First-principles data

1. HfZrTaSi6 (P2), point defect W_Ta, 1 out of 4: TM (remark: doubtful: it includes the strain energy of another functional's geometry) substitution energy 0.54 eV
2. In5GaAs5Sb (Cm), Te substituting for As (site 1 of 5), 1 in 15: PET-OMAD-S (machine-learned potential) substitution energy -0.12 eV
3. Pb2SeTe (I41/amd), (101) surface, 11.2 Å film: DFT (PBEsol) E_vac − E_CBM 3.81 eV
4. HfTiS4 (Imma): SG4 elastic Debye temperature θ_D 310.8 K
5. Au3AgZn4 (R-3m): HSE06 hybrid DFT density of states within about 0.2 eV of the Fermi energy 0.210 states/eV per atom
6. ordered GeSe0.5Te0.5 (Pmc21), sheet, 4-layer-thick film: r2SCAN+rVV10 average nearest-neighbor distance 2.635 Å
7. CoNiCu4 (Cm), (010) surface, t_film = 7.4 Å: r2SCAN meta-GGA (remark: doubtful) specific surface energy 1.95 J/m^2
8. FeCo2Ga (Fm-3m): PBEsol+DMFT largest paramagnetic-state d-shell local moment at long times 2.600 μB, max. instantaneous d moment 2.800 μB